Simulation summary

Ge3Si5C8 in P3m1, #156 was studied in rev-vdW-DF2, where its theoretical smallest direct gap equals 2.840 eV.

Within r2SCAN50, KH2PO3S in Cm, #8 is found to have a theoretical smallest direct gap of 8.796 eV.

Ga2SeS in C2/m, #12 was studied in SCAN+rVV10, where its volume equals 23 Å³/atom.

Within PBEsol, Mg6SO3Se2 in P1, #1 (at 3 gigapascals) is found to have a static dielectric constant of 13.

Within r2SCAN, CdHgTe2 (cadmium mercury telluride) in R3m, #160 (remark: without LO-TO splitting) is found to have a highest zone-center phonon frequency of 148 cm-1.

Within PET-OMAD-S (machine-learned potential), KNa2Au3Sb2 (potassium sodium gold antimonide) in R-3m, #166 is found to have a shear modulus (Hill average) of 14.45 GPa, a Young's modulus (Hill average) of 37.30 GPa, an elastic constant C11 of 49.53 GPa, an elastic constant C12 of 23.65 GPa, an elastic constant C13 of 20.07 GPa and an elastic constant C33 of 42.68 GPa.

intermetallic FeNi5 in Cmmm, #65 was studied in EAM (force field) (remark: without LO-TO splitting), where its highest zone-center phonon frequency equals 315 cm-1.

SrAgSCl in P4/nmm, #129 (under uniaxial strain of -2.4% in the [001] direction) was studied in PBEsol, where its volume equals 22 Å³/atom.